TiTaC2 (R-3m), on the lattice of HfTaC2
functional: DFT-PBEsol
density of states N(E) averaged over approximately EF ± 0.2 eV: 0.331 states/eV per atom
⟨vF⟩: 6.227 10⁵ m/s